Computed values

When Al_Ti (site 1 of 2) in HfZrTi2Se8 [Pmm2] (1 in 4) is calculated with PBEsol, the cell length a is 3.605 angstrom, the b is 5.190 angstrom, the cell length c is 15.77 angstrom, the ⟨d_NN⟩ (dopant site, 6-fold coordination) is 2.561 angstrom and the relative change in volume per atom is -0.801 %.
We ran PBEsol on Sn_Zn in face-centered cubic Zn (1 in 27) and found that its cell length a is 3.890 angstrom, its ⟨d_NN⟩ (dopant site, 12-fold coordination) is 2.827 angstrom and its relative change in volume per atom is 3.891 %.